DFT results

With DFT-PBEsol, we obtain for TaLaBa2O6 (space group R-3) (remark: doubtful: the cell's symmetry or starting geometry may have kept it from a lower structure) a directionally averaged hole effective mass (harmonic mean) of 1.624 m_e.

With DFT-PBEsol, we obtain for K2MgZrSe3S (space group C2/m) (C2/m order with 50% unlike pairs) a directionally averaged hole effective mass (harmonic mean) of 0.460 m_e and a relative energy vs. Pm ordering of 12.03 meV/atom.

Calculations on C6Cl4S4 (space group P2_1/c) with r2SCAN+D3(BJ) yield a directionally averaged hole effective mass (harmonic mean) of 2.975 m_e.

Calculations on Sr2ZrPbO6 (space group P21/c) with DFT-r2SCAN (remark: doubtful) yield a directionally averaged hole effective mass (harmonic mean) of 1.219 m_e.

Calculations on a nanosheet of Sn3S4Se2 (ε_biax = +1.5% in plane) with DFT-PBEsol yield a directionally averaged hole effective mass (harmonic mean) of 0.413 m_e, a strain energy of 4.523 meV/atom and an avg. in-plane σ_2D (tension > 0) of 1.223 N/m.

With vdW-DF2, we obtain for PtCa2O4 (space group Cmmm) (at 3 GPa) (remark: doubtful) a directionally averaged hole effective mass (harmonic mean) of 1.656 m_e.

With r2SCAN+D3(BJ), we obtain for C4H10N4O2 (space group P2_1/c) (+3.6% shear, axes [010] and [001]) (remark: doubtful) a directionally averaged hole effective mass (harmonic mean) of 5.810 m_e.

Calculations on YBO2Se (space group Cmc2_1) (uniaxial strain ∥ [010]: +2.4%, transverse dimensions constant) with DFT-HSE06 (remark: doubtful) yield a directionally averaged hole effective mass (harmonic mean) of 0.692 m_e.

With rVV10, we obtain for C12H8AgN5O3 (space group C2) (at 4.5 GPa) (remark: doubtful) a directionally averaged hole effective mass (harmonic mean) of 3.623 m_e.

Calculations on C6H4Br2S (space group P2_1/c) (at 0.5 GPa) with rVV10 yield a directionally averaged hole effective mass (harmonic mean) of 2.311 m_e.

With LDA+U, we obtain for TiSrP2O8 (space group P-3m1) (remark: doubtful) a directionally averaged hole effective mass (harmonic mean) of 3.225 m_e.

Calculations on NaBrF2 (space group R-3m) (at 15 GPa) with GLLB-SC (remark: doubtful: the differences between the cells may be largely numerical noise or rounding) yield a directionally averaged hole effective mass (harmonic mean) of 0.902 m_e.

Calculations on Au3CoC6N6 (space group P-31m) with revTPSS yield a directionally averaged hole effective mass (harmonic mean) of 0.936 m_e.

With mBJ, we obtain for CdCs2ClI3 (space group Immm) (remark: doubtful) a directionally averaged hole effective mass (harmonic mean) of 3.711 m_e.

With r2SCAN+D3(BJ), we obtain for Li2PdBr6 (space group R-3) a directionally averaged hole effective mass (harmonic mean) of 1.062 m_e, a G_H of 10.42 GPa, a polycrystalline Young's modulus (Hill) of 26.31 GPa, an elastic constant C11 of 45.74 GPa and an elastic constant C12 of 11.83 GPa.

Calculations on Be2Si2SbAs3 (space group C2) with DFT-PBEsol yield a directionally averaged hole effective mass (harmonic mean) of 0.196 m_e and a 50th-percentile optical transition energy of 3.961 eV.